Computed values

tetragonal Pd₂GaSi (P4/mmm) / LDA / computed band gap: 0.00 eV
tetragonal AgInSn₂ (P4/mmm), shear strain of +2.25% between the [100] and [001] directions / HSE06 / computed band gap: 0.00 eV
zinc-blende magnesium selenide, biaxial ε∥ = -1.2%, (111) plane / DD-RSH-CAM / computed band gap: 4.30 eV [lab value: unstrained MgSe (zinc blende, F-43m): band gap = 4.05 eV (300 K)]
tetragonal Cu₃AlS₄ (I4̄2m), +2.25% uniaxial deformation along [001] / HISS / computed band gap: 0.00 eV
tetragonal Ga₂AlNAs₂ (I4̄m2), P = 2.5 GPa / PBEsol / computed band gap: 0.00 eV
monoclinic VNiSi (C2/m), with the lattice vectors of TaNiSi / r2SCAN+rVV10 / computed band gap: 0.00 eV
rhombohedral Pt₃Cu₂ (R3̄m), P = 8 GPa / HISS / computed band gap: 0.00 eV
trigonal ordered Zr₀.₅Ti₀.₅C (P3̄m1), with the lattice vectors of ZrTiN₂ / HSE06 / computed band gap: 0.00 eV
orthorhombic silica (Ibam) / DD-r2SCANH / computed band gap: 10.31 eV [lab value: SiO2 (amorphous): band gap = 8.8 eV (photoconductivity threshold taken as the gap)]
tetragonal ordered Cs₀.₅Na₀.₅MgAs₀.₇₅P₀.₂₅ (I4mm) / HSE06 / computed band gap: 1.47 eV
monoclinic bismuth antimonate (Cm) / HSE06 / computed band gap: 3.56 eV
trigonal In₂GaAl₃P₆ (P31m) / HSE06 / computed band gap: 2.25 eV